According to r2SCAN meta-GGA, the (110) surface plane of tetragonal NiSc2La in P4/mmm, no. 123 (slab thickness = 4.6 Å) has a WF of 3.1 eV.
According to DFT (PBEsol), the (110) surface plane of tetragonal SnRu5Ti4 in P4/mmm, no. 123 (slab thickness = 8.7 Å) has a WF of 4.6 eV.
At the TM level, the (100) surface plane of tetragonal TaZr2Si2 in P4/mbm, no. 127 (slab thickness = 6.8 Å) shows a WF of 3.7 eV.
According to SG4, the (100) surface plane of orthorhombic Sn2In2Sr3 in Immm, no. 71 (slab thickness = 11.4 Å) has a WF of 3.5 eV.
At the r2SCAN meta-GGA level, the (101) surface plane of tetragonal Mn3Si4 in I4/mmm, no. 139 (slab thickness = 8.5 Å) shows a WF of 4.7 eV.
At the DFT (PBEsol) level, the (10-10) surface of Fe in P6/mmm (4.5 Å film) shows a WF of 4.3 eV. When Fe (α, Im-3m) is measured, the work function is 4.5 eV (thermionic).
According to TM, a (110) surface slab of PdIrNb2 (with a thickness of about 8 Å) has a WF of 4.2 eV.
At the DFT-LDA level, the (11-20) surface plane of trigonal MoRbTeO6 in P312, no. 149 (slab thickness = 8.0 Å) shows a WF of 7.6 eV.
According to HSE06 hybrid DFT, the (100) surface of Sc2Ti2Ge2N in I4/mmm (10.0 Å film) has a WF of 3.7 eV.
According to HSEsol, the (001) surface of Ni2Cu in C2/c (4.0 Å film) (remark: doubtful: the cells may be in different spin or electronic states, so their differences needn't come from the stated change) has a WF of 4.3 eV.
At the DFT (PBEsol) level, the (100) surface plane of tetragonal CuIrRu in P4/nmm, no. 129 (slab thickness = 10.7 Å) shows a WF of 4.7 eV.
At the r2SCAN meta-GGA level, the (11-20) surface plane of hexagonal GaAuCr4C2 in P-6m2, no. 187 (slab thickness = 4.3 Å) (remark: doubtful) shows a WF of 4.0 eV.
According to DFT (PBEsol), the (100) surface of Cu2Zn3 in Fdd2 (4.3 Å film) has a WF of 4.6 eV.
At the N12 level, the (11-20) surface plane of rhombohedral WRaF6 in R-3m, no. 166 (slab thickness = 7.6 Å) shows a WF of 3.9 eV.
At the PBEsol+SOC level, the (001) surface plane of orthorhombic AgTmSe2 in P2_12_12_1, no. 19 (slab thickness = 6.8 Å) shows a WF of 5.8 eV.
According to DFT-LDA, the (101) surface plane of tetragonal Al2Cu2Ag in P4/mbm, no. 127 (slab thickness = 10.3 Å) has a WF of 4.8 eV.
According to HSE06 hybrid DFT, the (100) surface plane of tetragonal ZrHfCN in I-4m2, no. 119 (slab thickness = 11.5 Å) (remark: doubtful) has a WF of 2.6 eV.
At the r2SCAN meta-GGA level, the (10-10) surface plane of hexagonal Cu6La2P3 in P-62m, no. 189 (slab thickness = 12.4 Å) shows a WF of 2.7 eV.
According to DFT-LDA, the (001) surface plane of cubic CmAs in Fm-3m, no. 225 (slab thickness = 8.7 Å) has a WF of 4.0 eV.
According to HSE06 hybrid DFT, the (10-10) surface plane of NiAs-type nickel polonide (slab thickness = 3.6 Å) has a WF of 4.2 eV.
At the HSE06 hybrid DFT level, a (110) surface slab of nickel(II) selenide (approx. thickness 9 Å, Te instead of the outermost Se) shows a WF of 4.7 eV.
According to r²SCAN+rVV10, the (10-10) surface of RhGe4 in P3121 (14.3 Å film) has a WF of 4.6 eV.
According to DFT (PBEsol), a (110) surface slab of PdPtFe3Mn (approximately 8 Å thick, indexed in the ordered unit cell, with Cr on the outermost Mn sites) (remark: doubtful) has a WF of 5.1 eV.
At the r2SCAN meta-GGA level, the (100) surface plane of orthorhombic Hf2B3 in Cmcm, no. 63 (slab thickness = 3.4 Å) shows a WF of 4.2 eV.
At the r²SCAN+SOC level, the (10-11) surface plane of rhombohedral Ga2Ag2Mg2Ba in R-3m, no. 166 (slab thickness = 7.8 Å) shows a WF of 3.8 eV.
According to HSE06+D3(BJ), a sheet of TiSnSe4 in C2/m (2 layers) has a WF of 6.1 eV.
According to WC, the (111) surface plane of cubic GaTi3 in Pm-3m, no. 221 (slab thickness = 6.9 Å) has a WF of 3.9 eV.
At the DFT (PBEsol) level, the (010) surface plane of monoclinic V2Ga2O7 in C2/m, no. 12 (slab thickness = 4.3 Å) shows a WF of 4.4 eV.
At the DFT-LDA level, the (101) surface plane of tetragonal iridium dioxide in P4_2/mnm, no. 136 (slab thickness = 5.2 Å) shows a WF of 5.6 eV.
According to DFT (PBEsol), the (110) surface plane of orthorhombic AlCuNi2 in Pmmm, no. 47 (slab thickness = 6.2 Å) has a WF of 4.9 eV.
At the r²SCAN+rVV10 level, the (100) surface of Y5NiSe4 in I4/m (8.9 Å film) shows a WF of 2.8 eV.
At the HSE03+SOC level, neutral W on the Se site (W_{Se}) (site 3 of 6) in a sheet of WZrPdSe6 (supercell size: 27 atoms) shows a WF of 5.4 eV.